Task: estimate the PBE result for CdZn3 intermetallic [Pmm2] (ε_[010] = +0.8%, uniaxial).
Answer: unit cell dimension a 2.994 angstrom, lattice parameter b 4.376 angstrom, c lattice constant 5.277 angstrom, ρ 7.411 g/cm3, mean nearest-neighbour (NN) spacing 2.767 angstrom and distance from zinc to the closest atom in its first coordination shell 2.736 angstrom